First-principles data

Task: estimate the LAK on r2SCAN geometries result for a Ga atom (neighbours O at 1.83, 1.84 and 1.86 Å; nearest metal In at 2.94 Å; 1.67 Å from the defect) with the most spin in its sphere at an O vacancy (charge +1; the missing O was bonded to 2 In, 1 Ga and 1 Zn; nearest metals Ga at 1.7 Å, Zn at 2.0 Å, In at 2.5 Å, In at 2.9 Å and Ga at 3.2 Å) in reduced-density amorphous InGaZnO4 (ρ = 5.53 g cm⁻³) (remark: a learned potential made the glass; this form is never the stable one in HSE06).
Answer: site-projected s spin magnetisation (PAW sphere) 0.071 electrons, p component of the local spin magnetization in the PAW sphere 0.080 electrons and d-projected spin population within the atomic PAW sphere 0.013 electrons

Task: estimate the HSE06-D3(BJ)//r2SCAN+rVV10 with a CCSD(T) cluster correction result for the etch step (*O)2Si(CH3)2 + HF(g) + H2O(g) → (*O)SiF(CH3)2 + *OH + H2O(g) (HF breaking the Si-O back bond, with H2O as the proton's relay) on amorphous SiO2 with 4.1 Si-CH3 per nm² (at the Si that starts bonded to O at 1.64, O at 1.65, C at 1.84 and C at 1.85 Å, whose 1.65 Å bond breaks, 1.45 nm² cell) (remark: not checked against measurements; a lower adsorbed state, with the proton already passed, may exist; one patch of a glass that a learned potential made; one site of one small amorphous model).
Answer: pre-reaction coadsorption energy of the two molecules (negative values indicate binding) -0.99 eV